| Crystal | System | Method | Remark | Result |
|---|---|---|---|---|
| solid Ga2(C10H22N2O2)(Me)4 (C10H22N2O2 has SMILES CC(C)(C)N([O-])CCN([O-])C(C)(C)C) | molecular crystal, space group C2/c, 2 formula units per primitive cell | r2SCAN+rVV10//rev-vdW-DF2 | the same calculation in rev-vdW-DF2 missed its lab check on differences between like compounds | static sublimation energy (no vibrations) 120.5 kJ/mol; sublimation enthalpy at 298 K (estimated as the static energy minus 2RT) 115.5 kJ/mol |
| solid MoF6 | molecular crystal, space group Pnma, 4 formula units per primitive cell | r2SCAN+rVV10//rev-vdW-DF2 | the same calculation in rev-vdW-DF2 missed its lab check on differences between like compounds; the volume may be wrong, to judge by measurements | static sublimation energy (no vibrations) 53.0 kJ/mol; sublimation enthalpy at 298 K 48.0 kJ/mol |